r2SCAN+rVV10 run on clean phosphorus-terminated silicon (001) surface, 2×1, neutral Te atom on Si's site, surface supercell of 2.36 nm² (remark: includes a rearrangement of the surface) finished: mean nearest-neighbour Te–host distance in the fourth atomic layer, between dimer rows = 2.63 Å
r2SCAN+rVV10 run on H-terminated Si(001)-(2×1) under −3.0% biaxial strain, neutral Te atom on Si's site, surface supercell of 2.22 nm² (remark: includes a rearrangement of the surface) finished: mean tellurium–host bond length in the third atomic layer under a dimer row = 2.55 Å